Compound & System & Method & Remark & out-of-plane IR intensity per cell [km/mol] \\
\hline
low-cristobalite SiO$_2$(101) (single-silanol coverage: 4.9 nm⁻²) & band of the O-H stretch of hydrogen-bonded OH bonded to Si (one mode per cell) at the reacting site after the step O-Hf(C5H5)(NMe2)(OH)* + H2O → O-Hf(C5H5)(OH)2* + HNMe2 (earlier: HfCp(NMe2)3 binds at O-H and loses NMe2 as HNMe2, then H2O replaces the grafted group's NMe2 with OH, releasing HNMe2), 1.6 nm² surface cell & rev-vdW-DF2 & not checked against measurements; the product may have lower forms & 190 \\